DFT results

Crystal; System; Method; Hirshfeld atomic charge of Ti [e]; Hirshfeld charge on each F atom [e]; Hirshfeld spin density on Ti; Hirshfeld spin population on each F atom
gaseous TiF4(CO)⁻; doublet, in loosely held pieces, anion of: carbonyltetrafluorotitanium; ωB97X-D3(BJ); 0.47; -0.35; 0.91; 0.02